Calculated properties

With rev-vdW-DF2 + harmonic transition-state theory, we obtain for outward diffusion of C at the Al-terminated γ-TiAl(110) surface (indices of the four-atom cell, 1.5 C atoms/nm², from its most stable site up to 2.15 Å deep to that on the surface) (remark: not checked against measurements) a rate constant at 200 °C expressed as log₁₀(k/s⁻¹) of -10.2, a rate constant at 300 °C expressed as log₁₀(k/s⁻¹) of -6.1 and a rate constant at 400 °C expressed as log₁₀(k/s⁻¹) of -3.2. With BEEF-vdW + harmonic transition-state theory on rescaled rev-vdW-DF2 geometries and vibrations, we obtain for near-surface C out-diffusion in Mo(111) (θ_C = 1.9 nm⁻², IS: lowest subsurface minimum at depth ≤ 2.15 Å, FS: lowest on-surface minimum) (remark: the same calculation in rev-vdW-DF2 missed its lab check) a rate constant at 200 °C expressed as log₁₀(k/s⁻¹) of -2.2, a rate constant at 300 °C expressed as log₁₀(k/s⁻¹) of 0.5 and a rate constant at 400 °C expressed as log₁₀(k/s⁻¹) of 2.4. With RPBE + harmonic transition-state theory on rescaled rev-vdW-DF2 geometries and vibrations, we obtain for inward transport of oxygen atoms at the (0001)-oriented ruthenium surface (6 O adatoms per cell (10.5 per nm²), the least tightly bound one going from its lowest-energy adsorbed state to its lowest-energy absorbed state up to 2.15 Å deep, the rest staying on the surface) (remark: not checked against measurements) a rate constant at 200 °C expressed as log₁₀(k/s⁻¹) of -28.3, a rate constant at 300 °C expressed as log₁₀(k/s⁻¹) of -21.1 and a rate constant at 400 °C expressed as log₁₀(k/s⁻¹) of -16.1. With transition-state theory on r²SCAN+rVV10, we obtain for the reaction Ta-O + HCl → Ta-Cl + H-O of one molecule with one Ta-O bond in amorphous phase of Ta2O5 (for cleavage of one 1.89 Å bond selected for a low transition-state energy, where the attacked Ta has 5 O neighbors and the departing O has 2 Ta neighbors, with an Ta–O–Ta angle of 160°) (remark: not checked against measurements; a learned potential made the glass; the search is unsure in glasses with a metal; rough, as the saddle's unstable mode wasn't resolved; the attacked bond doesn't fully break; a higher saddle may lie on the way; no tunnelling or back reaction) a common logarithm of the rate constant in s⁻¹ at T = 400 °C, given a molecule neighboring the bond of 11.1, a log10 of the reaction rate per bond in s⁻¹ at 400 °C, in equilibrium with the gas at 1 bar of 2.8, a common logarithm of the rate constant in s⁻¹ at T = 900 °C, given a molecule neighboring the bond of 11.7 and a log10 of the reaction rate per bond in s⁻¹ at 900 °C, in equilibrium with the gas at 1 bar of 3.8. With transition-state theory on r²SCAN+rVV10, we obtain for the reaction Y-O + NH3 → Y-NH2 + H-O of one molecule with one Y-O bond in amorphous phase of Y2Si2O7 (at one representative 2.37 Å Y–O bond, attacked Y coordinated by 7 O, leaving O by 1 Si and 2 Y at 87° and 129° to that bond) (remark: not checked against measurements; a learned potential made the glass; other bonds change too; may be several orders of magnitude too high; the search is unsure in glasses with a metal; rough, as the saddle's unstable mode wasn't resolved; the attacked bond doesn't fully break; no tunnelling or back reaction) a common logarithm of the rate constant in s⁻¹ at T = 25 °C, given a molecule neighboring the bond of 1.1 and a log10 of the reaction rate per bond in s⁻¹ at 25 °C, in equilibrium with the gas at 1 bar of -38.3. With rev-vdW-DF2 + harmonic transition-state theory, we obtain for near-surface B out-diffusion in Cu(100) (θ_B = 1.7 nm⁻², IS: lowest subsurface minimum at depth ≤ 2.15 Å, FS: lowest on-surface minimum) (remark: not checked against measurements; a host atom moved far off its site; metastable, as a structure with a displaced host atom lies lower) a rate constant at 200 °C expressed as log₁₀(k/s⁻¹) of 11.2, a rate constant at 300 °C expressed as log₁₀(k/s⁻¹) of 11.5 and a rate constant at 400 °C expressed as log₁₀(k/s⁻¹) of 11.7. Calculations on outward N diffusion at NiAl(100) (Al-terminated) (N coverage 4.5 atoms/nm² (3 per cell), most weakly bound atom moving from its most stable subsurface site (depth ≤ 2.15 Å) to its most stable surface site, the rest staying adsorbed) with RPBE + harmonic transition-state theory on rescaled rev-vdW-DF2 geometries and vibrations (remark: not checked against measurements; almost no barrier, so only a formal rate) yield a rate constant at 200 °C expressed as log₁₀(k/s⁻¹) of 12.9, a rate constant at 300 °C expressed as log₁₀(k/s⁻¹) of 12.9 and a rate constant at 400 °C expressed as log₁₀(k/s⁻¹) of 12.9. Calculations on O in-diffusion at Ni/Si-terminated NiSi(010) (axis order b < a < c, weakest-bound atom of the adsorbed O layer, 10.4 nm⁻² or 6 per cell, with the others on the surface, most stable site (depth ≤ 2.15 Å) to most stable site (depth 2.15–4.3 Å)) with BEEF-vdW + harmonic transition-state theory on rescaled rev-vdW-DF2 geometries and vibrations (remark: not checked against measurements; a whole plane shifted sideways, so it may depend on the slab's size; metastable, as a structure with another adatom moved lies lower) yield a rate constant at 200 °C expressed as log₁₀(k/s⁻¹) of -9.7, a rate constant at 300 °C expressed as log₁₀(k/s⁻¹) of -5.7 and a rate constant at 400 °C expressed as log₁₀(k/s⁻¹) of -3.0.